1. amorphous In-Ga-Zn oxide (In:Ga:Zn = 2:3:1), O atom (bonded to 1 In and 2 Ga; 2.62 Å from the defect) at interstitial H (charge -1; as a hydroxyl; nearest metals Zn at 2.5 Å, Ga at 2.6 Å, In at 2.8 Å, In at 2.9 Å and In at 3.0 Å): LAK on r2SCAN geometries (remark: such values missed their lab check; a learned potential made the glass; metals trap two of the electrons, and in HSE06 such forms are almost never as stable as charge +1; includes a lasting rearrangement of the glass) quadrupole coupling C_Q of ¹⁷O 4.61 MHz
2. [As(OH)2(H2O)]⁺ cation in water, trigonal pyramidal, singlet: B3LYP-D4/C-PCM with no outer waters highest harmonic wavenumber 3737 cm-1